Calculated properties

With r2SCAN with HSE06 band edges, we obtain for the Cd(Ge) defect in rutile GeO2 (at the chemical-potential limit giving the lowest formation energy, Δμ(Cd) = -1.7 eV, Δμ(Ge) = -3.25 eV (elemental references)) (remark: not checked against measurements) a ΔEf(q = 0) with the Fermi energy at the VBM of 4.94 eV and a ΔEf(q = -2) with the Fermi energy at the VBM of 8.05 eV.
With r2SCAN with HSE06 band edges, we obtain for the Mn(i) defect in InAl3P4 in P-43m, no. 215 (chemically ordered alloy, growth conditions giving the lowest formation energy, Δμ(Mn) = -0.58 eV with respect to elemental Mn) (remark: a lower state may be missing; not checked against measurements) a ΔEf(q = +2) with the Fermi energy at the VBM of -0.67 eV, a ΔEf(q = +1) with the Fermi energy at the VBM of 0.86 eV, a ΔEf(q = 0) with the Fermi energy at the VBM of 2.85 eV, a ΔEf(q = -1) with the Fermi energy at the VBM of 5.49 eV and a formation energy (EF = Eg/2) of 1.73 eV.
Calculations on the Nb(Si) defect in hafnon (HfSiO4) (at the chemical-potential limit giving the lowest formation energy, Δμ(Nb) = -1.35 eV, Δμ(Si) = -2.27 eV (elemental references)) with r2SCAN with HSE06 band edges (remark: not converged with the cell's size; an unsure finite-size correction; not checked against measurements) yield a ΔEf(q = -4) with the Fermi energy at the VBM of 27.89 eV.
With r2SCAN+rVV10 with HSE06 band edges, we obtain for the Re(In) defect in InSb-I (at the chemical-potential limit giving the lowest formation energy, Δμ(Re) = 0 eV, Δμ(In) = -0.41 eV (elemental references)) (remark: an unsure finite-size correction; the defect may not keep this charge in a larger cell; not checked against measurements) a ΔEf(q = +2) with the Fermi energy at the VBM of 3.12 eV.
With r2SCAN+rVV10 with HSE06 band edges, we obtain for vanadium substituting for cadmium in wurtzite CdS (at the chemical-potential limit giving the lowest formation energy, Δμ(V) = -1.59 eV, Δμ(Cd) = -0.47 eV (elemental references)) (remark: not checked against measurements) a ΔEf(q = +2) with the Fermi energy at the VBM of -0.72 eV, a ΔEf(q = +1) with the Fermi energy at the VBM of -0.57 eV, a ΔEf(q = 0) with the Fermi energy at the VBM of 1.35 eV and a formation energy (EF = Eg/2) of 0.55 eV.
With r2SCAN with HSE06 band edges, we obtain for the Bi(Zn) defect in zinc blende ZnSe in F-43m, no. 216 (at the chemical-potential limit giving the lowest formation energy, Δμ(Bi) = 0 eV, Δμ(Zn) = -0.99 eV (elemental references)) (remark: not converged with the cell's size; not checked against measurements) a ΔEf(q = +2) with the Fermi energy at the VBM of 0.16 eV, a ΔEf(q = +1) with the Fermi energy at the VBM of 0.12 eV, a ΔEf(q = -1) with the Fermi energy at the VBM of 4.76 eV, a ΔEf(q = -2) with the Fermi energy at the VBM of 7.72 eV and a formation energy (EF = Eg/2) of 1.33 eV.
Calculations on the C(Si) defect in zircon-type ZrSiO4 (at the chemical-potential limit giving the lowest formation energy, Δμ(C) = -1.89 eV, Δμ(Si) = -7.11 eV (elemental references)) with r2SCAN with HSE06 band edges + a polaron self-interaction correction (remark: not checked against measurements) yield a ΔEf(q = +1) with the Fermi energy at the VBM of -0.20 eV.
Calculations on the Sr(Al) defect in ScAl7N8 in Cm, no. 8 (chemically ordered alloy, host site 2a with 4-fold N coordination, d_avg = 1.91 Å, in the growth limit that most favors the defect, μ_Sr = -0.75 eV and μ_Al = -2.23 eV vs. the elements) with r2SCAN with HSE06 band edges (remark: the host itself is unstable; the chemical potentials are unsure; not converged with the cell's size; not checked against measurements) yield a ΔEf(q = -1) with the Fermi energy at the VBM of 5.08 eV and a formation energy (EF = Eg/2) of 2.41 eV.
With HSE06, we obtain for Sr on Ga's site in zinc-blende GaSb in F-43m (with the pure elements as reservoirs) (remark: an unsure finite-size correction; not converged with the cell's size; not checked against measurements) a ΔEf(q = +1) with the Fermi energy at the VBM of 1.19 eV.
With r2SCAN with HSE06 band edges, we obtain for the Re(Ga) defect in alpha-Ga2O3 (at the chemical-potential limit giving the lowest formation energy, Δμ(Re) = 0 eV, Δμ(Ga) = -1.48 eV (elemental references)) (remark: an unsure finite-size correction; not checked against measurements) a ΔEf(q = +4) with the Fermi energy at the VBM of -7.41 eV.
With r2SCAN with HSE06 band edges, we obtain for the B(i) defect in zinc blende ZnS (under the most favourable growth conditions for the dopant, Δμ_B = -0.04 eV relative to the elemental phase) (remark: a lower state may be missing; an unsure finite-size correction; not checked against measurements) a ΔEf(q = +3) with the Fermi energy at the VBM of -0.09 eV.
Calculations on Mn on Sb's site in rhombohedral Sb2Te3 in R-3m (in the growth that favours it most, with chemical potentials relative to the elements of -1.18 eV for Mn and -0.21 eV for Sb) with r2SCAN+rVV10 with HSE06 band edges (remark: an unsure finite-size correction; not checked against measurements) yield a ΔEf(q = -1) with the Fermi energy at the VBM of 0.15 eV and a formation energy (EF = Eg/2) of -0.07 eV.
Calculations on the Sr(Zn) defect in MgZnSe2 in P-4m2, no. 115 (alloy with ordered site occupancies, growth conditions best suited to forming the defect, μ_Sr − μ_Sr(elemental) = -4.67 eV, μ_Zn − μ_Zn(elemental) = -1.59 eV) with r2SCAN+rVV10 with HSE06 band edges + a polaron self-interaction correction (remark: not converged with the cell's size; not checked against measurements) yield a ΔEf(q = +1) with the Fermi energy at the VBM of 1.26 eV.
With r2SCAN with HSE06 band edges, we obtain for Se on O's site in wurtzite BeO in P63mc (in the growth that favours it most, with chemical potentials relative to the elements of 0 eV for Se and -4.08 eV for O) (remark: an unsure finite-size correction; not converged with the cell's size; not checked against measurements) a ΔEf(q = +6) with the Fermi energy at the VBM of -1.76 eV.
Calculations on the P(Zn) defect in MgZn3Se4 in P-43m, no. 215 (atomically ordered alloy, each species in equilibrium with its pure elemental phase) with HSE06 (remark: not checked against measurements) yield a ΔEf(q = -1) with the Fermi energy at the VBM of 6.23 eV.
Calculations on the Ba(Al) defect in B3 AlSb (at the chemical-potential limit giving the lowest formation energy, Δμ(Ba) = -2.43 eV, Δμ(Al) = -0.35 eV (elemental references)) with r2SCAN+rVV10 with HSE06 band edges (remark: not converged with the cell's size; not checked against measurements) yield a ΔEf(q = +1) with the Fermi energy at the VBM of 2.53 eV, a ΔEf(q = 0) with the Fermi energy at the VBM of 2.98 eV, a ΔEf(q = -1) with the Fermi energy at the VBM of 3.83 eV and a formation energy (EF = Eg/2) of 2.95 eV.
With HSE06, we obtain for the Re(Y) defect in YAG (Y3Al5O12) (Δμi = 0 for all elements, relative to the elemental phases) (remark: a hybrid suits this metal reservoir poorly; not checked against measurements) a ΔEf(q = -1) with the Fermi energy at the VBM of 14.61 eV and a ΔEf(q = -2) with the Fermi energy at the VBM of 20.39 eV.
With r2SCAN with HSE06 band edges + a polaron self-interaction correction, we obtain for the Li(Zn) defect in Zn2SnO4 in P4_122, no. 91 (site 4a, first shell 6 × O at 2.12 Å on average, in the dopant's best-case growth limit, with Li at -2.93 eV and Zn at -2.18 eV versus their elemental reference phases) (remark: not checked against measurements) a ΔEf(q = 0) with the Fermi energy at the VBM of 1.81 eV.
With r2SCAN with HSE06 band edges, we obtain for Ba on Al's site in MgAl2O4 spinel in Fd-3m (in the growth that favours it most, with chemical potentials relative to the elements of -5.34 eV for Ba and -6.77 eV for Al) (remark: not converged with the cell's size; not checked against measurements) a ΔEf(q = -1) with the Fermi energy at the VBM of 9.35 eV, a ΔEf(q = -2) with the Fermi energy at the VBM of 17.28 eV and a formation energy (EF = Eg/2) of 5.76 eV.
Calculations on K on Al's site in YAl3N4 in Cm (an ordered alloy, on the 2a site with 4 N neighbours at a mean 1.95 Å, in the growth that favours it most, with chemical potentials relative to the elements of 0 eV for K and -2.23 eV for Al) with r2SCAN with HSE06 band edges (remark: the host itself is unstable; the chemical potentials are unsure; an unsure finite-size correction; not checked against measurements) yield a ΔEf(q = +4) with the Fermi energy at the VBM of -0.89 eV and a ΔEf(q = +3) with the Fermi energy at the VBM of 0.21 eV.
With r2SCAN with HSE06 band edges, we obtain for the Y(Al) defect in Ga3AlP4 in P-43m, no. 215 (alloy with ordered site occupancies, growth conditions best suited to forming the defect, μ_Y − μ_Y(elemental) = -2.7 eV, μ_Al − μ_Al(elemental) = -0.44 eV) (remark: the defect may not keep this charge in a larger cell; not checked against measurements) a ΔEf(q = -1) with the Fermi energy at the VBM of 5.13 eV.
Calculations on interstitial Mn in B4C in Cm (with the pure elements as reservoirs) with HSE06 (remark: a lower state may be missing; a hybrid suits this metal reservoir poorly; not checked against measurements) yield a ΔEf(q = -2) with the Fermi energy at the VBM of 10.56 eV.
Calculations on the Ir(Ta) defect in ferroelectric SrBi2Ta2O9 (Δμi = 0 for all elements, relative to the elemental phases) with HSE06 (remark: a hybrid suits this metal reservoir poorly; not checked against measurements) yield a ΔEf(q = -2) with the Fermi energy at the VBM of 12.99 eV.
With r2SCAN with HSE06 band edges, we obtain for Ba on La's site in hexagonal La2O3 in P-3m1 (in the growth that favours it most, with chemical potentials relative to the elements of -4.49 eV for Ba and -7.53 eV for La) (remark: not checked against measurements) a ΔEf(q = +1) with the Fermi energy at the VBM of 0.30 eV, a ΔEf(q = -1) with the Fermi energy at the VBM of 2.21 eV and a formation energy (EF = Eg/2) of -0.43 eV.
Calculations on the Pt(B) defect in Al7BN8 in Cm, no. 8 (alloy with ordered site occupancies, growth conditions best suited to forming the defect, μ_Pt − μ_Pt(elemental) = -0.25 eV, μ_B − μ_B(elemental) = -1.72 eV) with r2SCAN with HSE06 band edges (remark: the host itself is unstable; the chemical potentials are unsure; not converged with the cell's size; not checked against measurements) yield a ΔEf(q = +2) with the Fermi energy at the VBM of 0.84 eV, a ΔEf(q = +1) with the Fermi energy at the VBM of 1.44 eV, a ΔEf(q = 0) with the Fermi energy at the VBM of 3.04 eV, a ΔEf(q = -1) with the Fermi energy at the VBM of 5.51 eV, a ΔEf(q = -2) with the Fermi energy at the VBM of 8.72 eV and a ΔEf(q = -3) with the Fermi energy at the VBM of 12.72 eV.